Simulation summary

formula	system	functional	remark	result
Rh(acac)(CO)2 adsorbed on Rh(111) precovered with 10.2 Si per nm²	1.57 nm² cell, acac: acetylacetonate	rev-vdW-DF2	-	net Bader charge on the adsorbate -1.07 e; work function change on adsorption -1.00 eV; highest harmonic wavenumber of the adsorbate 3113 cm-1
Al(NMe2)3 adsorbed on Ru(0001), with a full layer of H in fcc hollows	associative (non-dissociative) adsorption at 0.99 nm⁻²	r²SCAN+rVV10	a bond of the surface opens	net Bader charge on the adsorbate 0.46 e; work function change on adsorption -0.96 eV
MoO2Cl2 on the (110) surface of molybdenum precovered with 3.6 CH3 species per nm²	in-plane cell area 1.12 nm²	rev-vdW-DF2	-	net Bader charge on the adsorbate -2.18 e; work function change on adsorption 0.71 eV; highest harmonic wavenumber of the adsorbate 502 cm-1
Hf(NMe2)4 adsorbed on fluorinated anatase TiO2(101), with 5.2 terminal F and 5.2 bridging F per nm²	associative (non-dissociative) adsorption at 0.86 nm⁻²	r²SCAN+rVV10	the gap nearly closes, so it's sensitive to the cell and method; at best metastable, as a reacted form is lower in r2SCAN+rVV10	net Bader charge on the adsorbate 0.96 e; vacuum level shift on adsorption -2.49 eV; magnitude of the adsorbate's Hirshfeld spin moment 0.98 μB
SiBr2I on Si-terminated Mo5Si3(110)	-	rev-vdW-DF2	-	net Bader charge on the adsorbate -0.62 e; work function change on adsorption (one adsorbate per 1.01 nm²) -0.13 eV; highest harmonic wavenumber of the adsorbate 276 cm-1
Ta(CH3NCH2)(N(CH3)2) adsorbed on Al-terminated Al3Ta(110)	-	rev-vdW-DF2	-	net Bader charge on the adsorbate -1.02 e; work function change on adsorption (one adsorbate per 1.4 nm²) -0.64 eV; highest harmonic wavenumber of the adsorbate 2999 cm-1
O2 on MeCp-covered Ir(111) (MeCp coverage 1.2 nm⁻²)	in-plane cell area 1.61 nm²	rev-vdW-DF2	-	net Bader charge on the adsorbate -0.77 e; work function change on adsorption 0.16 eV; highest harmonic wavenumber of the adsorbate 660 cm-1
Mo(CO)6 adsorbed on the clean Ni(111) surface	associative (non-dissociative) adsorption at 1.20 nm⁻²	r²SCAN+rVV10	at best metastable, as a reacted form is lower in r2SCAN+rVV10	net Bader charge on the adsorbate -0.97 e; work function change on adsorption 0.24 eV; magnitude of the adsorbate's Hirshfeld spin moment 0.03 μB
α-cristobalite SiO2(101) (4.9 single silanols per nm²) with adsorbed CF3I	associative (non-dissociative) adsorption at 0.61 nm⁻²	r²SCAN+rVV10	-	net Bader charge on the adsorbate 0.02 e; vacuum level shift on adsorption -0.07 eV
SiMe2(OMe)2 adsorbed on hydroxylated α-Al2O3(0001), with 15.3 bridging OH per nm²	coverage 0.73 per nm², intact	r²SCAN+rVV10	-	net Bader charge on the adsorbate 0.00 e; vacuum level shift on adsorption -0.34 eV
H adatom on Cl-terminated Ge(100)-(2×1) (one Cl per dimer atom)	adsorbate loading of 0.78 per nm²	r²SCAN+rVV10	distant slab atoms move, so it may depend on the cell's size; a bond of the surface opens	net Bader charge on the adsorbate -0.27 e; vacuum level shift on adsorption -0.08 eV; magnitude of the adsorbate's Hirshfeld spin moment 0.00 μB
SiCl4 on Si(100)-(2×1) with each dimer atom capped by a single H	associative (non-dissociative) adsorption at 0.85 nm⁻²	r²SCAN+rVV10	-	net Bader charge on the adsorbate -0.02 e; vacuum level shift on adsorption -0.03 eV